Calculated properties

| crystal | space group | method | intrinsic resistivity at 300 K [μΩ-cm] |
|---|---|---|---|
| ScZrN2 | R-3m, #166 | PBEsol | 11.4 |